formula  space group  system  method  remark  result
Pt4Ni4GeSi7  Pm  -3.6% biaxial strain in the (001) plane  AM05  -  near-Fermi-level density of states (DOS, window half-width ≈ 0.4 eV) 0.315 states/eV per atom
monoclinic HfNb2O8Ti  No. 6  uniaxial [100] strain of +1.2%  DFT-r2SCAN  -  near-Fermi-level density of states (DOS, window half-width ≈ 0.4 eV) 0.432 states/eV per atom; E_strain 0.629 meV per atom; stress along the uniaxial loading direction (positive for tension) 1.705 GPa
tetragonal Co9NbTa2  No. 123  external pressure of 15 GPa  DFT-PBEsol  -  near-Fermi-level density of states (DOS, window half-width ≈ 0.4 eV) 0.968 states/eV per atom
VSnSe4  P2/m  -  rVV10  -  near-Fermi-level density of states (DOS, window half-width ≈ 0.4 eV) 0.612 states/eV per atom; highest spin magnetic moment among all atomic sites 0.962 Bohr magnetons
HgFe2S4  Fd-3m  -  DFT-PBEsol  -  near-Fermi-level density of states (DOS, window half-width ≈ 0.4 eV) 0.907 states/eV per atom; spin polarization near the Fermi level -68.24 %; highest spin magnetic moment among all atomic sites 0.911 Bohr magnetons
W3MoTe8  Pm  +2.25% uniaxial strain along [001]  DFT-r2SCAN  -  near-Fermi-level density of states (DOS, window half-width ≈ 0.4 eV) 0.253 states/eV per atom
Ta3NbS8  Imm2  -  DFT (LDA)  doubtful  near-Fermi-level density of states (DOS, window half-width ≈ 0.4 eV) 0.628 states/eV per atom
tetragonal LaMnZn2  No. 123  ferromagnetic  DFT-PBEsol  -  near-Fermi-level density of states (DOS, window half-width ≈ 0.4 eV) 0.778 states/eV per atom; spin polarization near the Fermi level -15.19 %; highest spin magnetic moment among all atomic sites 3.328 Bohr magnetons
tetragonal Ba3O9Pb2Zr  No. 123  -  revPBE  doubtful  near-Fermi-level density of states (DOS, window half-width ≈ 0.4 eV) 0.046 states/eV per atom
alpha-AgF2  -  -3% uniaxial deformation along [100], cell otherwise fixed  rev-vdW-DF2  -  near-Fermi-level density of states (DOS, window half-width ≈ 0.4 eV) 0.596 states/eV per atom; E_strain 4.057 meV per atom; stress along the uniaxial loading direction (positive for tension) -2.397 GPa
Ta2NS  Amm2  -1.2% uniaxial strain along [010]  DFT-PBEsol  -  near-Fermi-level density of states (DOS, window half-width ≈ 0.4 eV) 0.430 states/eV per atom; E_strain 1.420 meV per atom; stress along the uniaxial loading direction (positive for tension) -2.674 GPa
orthorhombic HfNbSe8W2  No. 25  -  rev-vdW-DF2  -  near-Fermi-level density of states (DOS, window half-width ≈ 0.4 eV) 0.543 states/eV per atom